Calculated properties

Crystal; Symmetry; Case; Method; Energy relative to the unstrained cell [meV/atom]; Mean in-plane stress, positive in tension [GPa]
In2F3; C2/m, #12; +1.5% biaxial strain in the (001) plane, other dimensions held; SevenNet-l3i5 (machine-learned potential); 2.368; 1.225